DFT results

Calculations on the (0001) facet of Au3 Ca1 Zn3 [#176] (slab thickness = 10.5 Å) with DFT-r2SCAN yield an average nearest-neighbor distance of 2.606 Å, a height difference between the highest and lowest nuclei in the film of 8.958 Å and a minimum atomic pair distance r_min of 2.517 Å.

With DFT-PBEsol, we obtain for the (001) facet of lacunar spinel V4GeSe8 [#216] (slab thickness = 5.0 Å) an average nearest-neighbor distance of 2.418 Å, a height difference between the highest and lowest nuclei in the film of 3.022 Å and a minimum atomic pair distance r_min of 2.384 Å.